Simulation summary

* Sn3InO (Pm-3m), +2% biaxial strain in the (001) plane: GGA-PBEsol wavenumber of the lowest-lying optical phonon at the Brillouin zone centre (negative if imaginary) -189.8 1/cm